TaCr5N6 [Cm]
functional: PET-OMat-S (machine-learned potential)
polycrystalline shear modulus in the Voigt-Reuss-Hill approximation: 166.8 GPa
polycrystalline Young's modulus (Hill): 429.4 GPa